Calculated properties

crystal, symmetry, functional, net moment [μB per atom]
Lu₂MnSe₄ spinel, -, r2SCAN+rVV10, 0.00
KBF₄, "I4₁/a, No. 88", DFT-PBE, 0.00
Na₂MgHg₃, "P6₃/mmc, No. 194", DFT (r2SCAN), 0.00
MnWBr5, C2/m, r2SCAN+U+rVV10, 0.00
LiAuAl2, Fm-3m, DFT (r2SCAN), 0.00
MnFe₃B, "Pbcm, No. 57", DFT (r2SCAN), 2.13
ZrSe₃, "P2₁/m, No. 11", HSE06+D3, 0.00
TaCo3BeB, P6/mmm, DFT (r2SCAN), 0.00